Within LC-ωPBE-D3(BJ)/SMD//B3LYP-D4, the aqueous cleavage of the Ti-N bond of TiF3-NHTi(OH)3 (a cluster model of the oxidised surface of a nitride of Ti) by H3PO4 (3 further explicit waters, etchant at 1 mol/L, a path on which the metal first binds the new group) (remark: this method missed its lab check; the change with temperature is unreliable; rough, as its top isn't a saddle; the metal has fewer neighbors than in many solids, so may react far more easily than its film; the metal may hold too few waters; ωB97M-V's barriers on metals are below measured ones; forms with a further bridge, which can be much lower, were left out) is found to have a log10 of the per-bond transition state theory rate in s⁻¹ at 80 °C in 1 M etchant of 6.4 and a log10 of the per-bond transition state theory rate in s⁻¹ at 160 °C in 1 M etchant of 7.9.